Crystal & Symmetry & Theory & Compression modulus [GPa] \\
\hline
MoSiC2 & P63mc & PET-OMAD-S (machine-learned potential) & 211 \\
Hf2HgO6Zn & R3, rhombohedral & MACE-MPA-0 (machine-learned potential) & 89 \\